Calculated properties

Ag-Au-Sn compound Ag2AuSn (space group Pmmn) by DFT (r2SCAN) -> electronic density of states near the Fermi level (within about 0.2 eV) 0.281 states/eV per atom
gallium aluminum antimonide (GaAlSb2) (space group F-43m) by DFT (PBE) -> cell volume per atom 30.1 Å3/atom